1. the reaction MoOCl3(g) + Al(CH3)3(g) → Mo(s) + AlCl3(g) + CO(g) + 1/2 H2(g) + 2 CH4(g): CCSD(T) with measured sublimation enthalpies heat of reaction at 298 K (ΔH) -3.46 eV